Simulation summary

InSbSTe₂ (R3m), atomically thin sheet, 1L
functional: r²SCAN+D3(BJ)
formation energy from the elements: -0.3 eV per atom

EuCo₂Si₂ (I4/mmm)
functional: DFT (PBE)
formation energy from the elements: -0.7 eV per atom

Y₂Sc₃N₅ (C2/m)
functional: PET-MAD-S 1.6 (machine-learned potential)
formation energy from the elements: -2.1 eV per atom

Rb₂Pd₃Se₄ (Fddd)
functional: PET-OMAD-S (machine-learned potential)
formation energy from the elements: -0.7 eV per atom

Sc4AlN5 (I4/mmm)
functional: DFT (PBE)
remark: doubtful: it includes the strain energy of another functional's geometry
formation energy from the elements: -1.9 eV per atom

ordered ZnGeAs₁.₅P₀.₅ (C2)
functional: PET-OMat-S (machine-learned potential)
formation energy from the elements: -0.2 eV per atom

PtPdRu₂Ni₂Si₃ (Amm2)
functional: DFT (PBE)
remark: doubtful: it includes the strain energy of another functional's geometry
formation energy from the elements: -0.5 eV per atom

CdZn₅Se₆ (P3m1)
functional: r²SCAN+D4
formation energy from the elements: -0.8 eV per atom

Zr₃Ti₄PdSi₈ (Pm)
functional: DFT-LDA
remark: doubtful: it includes the strain energy of another functional's geometry
formation energy from the elements: -0.8 eV per atom

NiCuAl2 (P4/mmm)
functional: DFT (PBE)
formation energy from the elements: -0.4 eV per atom

Ba2HfO4 (I4/mmm)
functional: PW91
remark: doubtful: it includes the strain energy of another functional's geometry
formation energy from the elements: -3.2 eV per atom

Be₂GaTi₃ (P3̄m1)
functional: MS2
remark: doubtful: it includes the strain energy of another functional's geometry
formation energy from the elements: -0.2 eV per atom

sodium hydrosulfide (P2₁/m)
functional: r2SCAN meta-GGA
formation energy from the elements: -0.8 eV per atom
experiment: NaHS (II, R-3m): formation enthalpy -56.5 kcal/mol

ordered In₀.₅Ga₀.₅P₀.₅As₀.₅ (R3m)
functional: DFT-LDA
formation energy from the elements: -0.3 eV per atom

rock-salt lithium hydride
functional: rSCAN
formation energy from the elements: -0.5 eV per atom
experiment: formation enthalpy -91 kJ/mol (NaCl type, 298 K)

TiPdSi₂ (Pmn2₁)
functional: DFT (PBE)
remark: doubtful: it includes the strain energy of another functional's geometry
formation energy from the elements: -0.5 eV per atom